Calculated properties

| crystal | space group | case | theory | remark | ionization potential (IP) [eV] |
|---|---|---|---|---|---|
| zircon-type ScVO4 | I41/amd | (110) surface, 12.0 Å film | HISS | - | 9.49 |
| TeSe2 | - | Bi substituting for Te in a sheet, 1 in 12 | WC | doubtful: the cells may differ in a second way, such as a distortion that only some of them made, so their differences needn't come from the stated change | 5.18 |
| LiCaCoH₆ | - | (110)-cut slab, thickness ≈ 9 Å | vdW-DF2 | - | 5.20 |
| Mg2C3 | Pnnm | (001) surface, 5.6 Å film | SCAN | - | 3.54 |
| BaAg₂HfSe₄(001) slab | #23 | slab thickness = 8.5 Å | DFT-PBEsol | - | 5.48 |
| PbO | P63mc | sheet, 4 layers | TASK | doubtful | 4.02 |
| Ga8Te3Se5 | Cm | sheet, 1 layer | PBEsol+D3 | doubtful | 5.56 |
| TiVO₄(001) slab | #12 | slab thickness = 12.3 Å | DFT-HSE06 | - | 7.53 |
| InGaCl6 | - | sheet | DFT-PBEsol | - | 7.98 |
| CdZnS₂(110) slab | #122 | slab thickness = 4.0 Å | vdW-DF-cx | - | 6.02 |
| Pb₂PdCl₆(001) slab | #14 | slab thickness = 4.0 Å | DFT-r2SCAN | - | 7.01 |
| Bi₂Sb₄Se₄Te₅ | #8 | 2D form, 1L | N12 | doubtful | 4.78 |
| TiMo₄S₈Se₂ | - | 2D form | DFT-PBEsol | doubtful | 5.76 |
| Na₂TlAs(010) slab | #11 | slab thickness = 9.1 Å | DFT-PBEsol | - | 3.24 |
| AgZnPO₄(100) slab | #82 | slab thickness = 7.7 Å | DFT (LDA) | - | 7.17 |
| Ga₂SeS | - | 2D form | DFT-HSE06 | - | 6.51 |
| Ga2AlP3 | Cc | (010) surface, 17.3 Å film | SCAN | - | 5.66 |
| Rb₂CuVS₄(010) slab | #70 | slab thickness = 13.2 Å | HSE12s | - | 4.99 |
| BaSn5Te6 | C2/m | (010) surface, 13.6 Å film | DFT-r2SCAN | - | 4.93 |
| Rb2Au2SeTe | Amm2 | (010) surface, 3.5 Å film | DFT-HSE06 | doubtful: the cells may differ in a second way, such as a distortion that only some of them made, so their differences needn't come from the stated change | 4.50 |
| SnGe₂(001) slab | #141 | H-terminated 4.5 Å slab | DFT-PBEsol | - | 5.21 |
| Si₂CGe(100) slab | #5 | slab thickness = 6.9 Å | DFT-PBEsol | - | 4.90 |
| PbFI | #129 | 2D form, 2 layers thick | r²SCAN+rVV10 | - | 6.71 |
| Ca₂MnBr₆ | - | 2D form | DFT-PBEsol | - | 6.13 |
| Cs2Li3At5 | C2/m | (010) surface, 7.2 Å film | HSEsol | - | 5.65 |
| Na₂TlPS₄(100) slab | #121 | slab thickness = 7.0 Å | DFT (LDA) | - | 5.75 |
| Sr₂BiI | - | (112̄0)-cut slab, film thickness ~10 Å, plane indexed on the ordered lattice, Sb replacing the outermost Bi atoms | BLYP | - | 2.90 |
| ZrF4 | Ccce | sheet, 1 layer | EV93 | - | 9.33 |
| monoclinic MgWO₄(001) slab | - | slab thickness = 4.9 Å | LAK | - | 8.19 |
| SnB₂O₃F₂ | #157 | 2D form, 1L | mBEEF | doubtful | 11.11 |
| Rb₂NaRhF₆(110) slab | #225 | slab thickness = 12.0 Å | r²SCAN+D3(BJ) | - | 5.41 |
| rhombohedral KO3I | R3m | (11-20) surface, 6.2 Å film | PBEsol+D3(BJ) | - | 6.16 |